{"formula": "interstitial O near the interface of SiO2 on Si0.5Ge0.5(001) strained to Si", "case": "d = 1.7 Å from interface 1 into Si0.5Ge0.5, q = 0: 2 Si neighbours, q = -2: 3 Si neighbours", "xc": "hybrid DFT (HSE06)", "remark": "one site in one model; shallow levels aren't counted", "lowest-energy charge state over the entire Si0.5Ge0.5 bandgap [e]": 0.00}